Simulation summary

## SrAuP [I-4m2]
HSE12s results
calculated band gap: 0.0 eV

## AgAu [P4/nmm], periodic 2/2 multilayer
r²SCAN results
calculated band gap: 0.0 eV

## MnFe [Cmcm]
vdW-DF2 results
calculated band gap: 0.0 eV

## SrCaMg2Cu4 [P4/mmm], periodic 1/1 multilayer
r²SCAN results
calculated band gap: 0.0 eV